First-principles data

1. a-SiO2 with a surface OH coverage of 4.1 per nm², reaction O-H* + Hf(MeCp)2Me(OMe) → O-Hf(MeCp)2Me* + MeOH (Hf(MeCp)2Me(OMe) = methoxo(methyl)bis(methylcyclopentadienyl)hafnium) at a full inhibitor layer of (dimethylamino)trimethylsilane (bound by SiMe3(NMe2) + H* → SiC3H9* + C2H7N; 2.8 per nm²), less one molecule per cell,, 1.45 nm² supercell, gas pressure 10 Pa: transition-state theory on r2SCAN+rVV10 (remark: not checked against measurements; one patch of a glass that a learned potential made; the separated products may be too high; the slab has a lower form; with estimated vibrations) Ea,des of the gaseous product at 250 °C (Arrhenius) 0.60 eV, log10 of the prefactor of desorption of the gaseous product in s⁻¹ at 250 °C 16.7, 250 °C desorption rate constant of the gaseous product, as log10(k/s⁻¹) 10.9